At the DFT (PBEsol) level, tetragonal SnSrO$_3$ (uniaxial strain ε = -2.4% along [110]) shows a m$_e$* of 0.30 m_0.
At the r2SCAN meta-GGA level, tetragonal AlCuFe$_2$C (space group P4/mmm, No. 123) (remark: doubtful) shows a polycrystalline shear modulus in the Voigt-Reuss-Hill approximation of 80.25 GPa, an E$_{Hill}$ of 209.3 GPa, an elastic modulus C$_{11}$ of 351.2 GPa, an elastic modulus C$_{12}$ of 104.8 GPa, an elastic modulus C$_{13}$ of 89.47 GPa and an elastic modulus C$_{33}$ of 334.3 GPa.
At the r2SCAN+D3(BJ) level, C14H4Se12 (space group P-1) shows an atomic volume of 17.2 Å³/atom.
At the DFT-LDA level, orthorhombic AlAg$_2$ (space group Pmmn, No. 59) ((001) in-plane biaxial strain of -0.5%) shows an atomic volume of 15.6 Å³/atom.
At the r2SCAN+D3(BJ) level, orthorhombic GaInS$_3$ (space group Cmc2$_1$, No. 36) (uniaxial strain ε = +0.5% along [001]) shows a harmonic mean of the directional hole effective masses of 0.804 m_0, an E$_{strain}$ of 0.193 meV atom⁻¹ and a uniaxial stress (tension positive) of 0.610 GPa.
At the PET-OMat-S (machine-learned potential) level, rhombohedral Al$_2$In$_3$P$_3$As$_2$ (space group R3m, No. 160) shows an atomic volume of 25.2 Å³/atom.
At the DFT (PBEsol) level, YO2 (space group Fm-3m) shows a heat of formation of -2.78 eV per atom.
At the HSE06 hybrid DFT level, a sheet of Pb$_2$SeTe (remark: doubtful) shows an IP of 4.64 eV.